Within r2SCAN, SrZnGa$_2$Ge (space group Imm2) is found to have a DOS(E$_F$) of 0.20 per eV per atom.
Pd$_2$AgAu$_5$ (space group Pbam) was studied in r2SCAN, where its mean net atomic charge of Pd from Bader analysis equals 0.04 e, its mean net atomic charge of Ag from Bader analysis equals 0.27 e and its mean net atomic charge of Au from Bader analysis equals -0.07 e.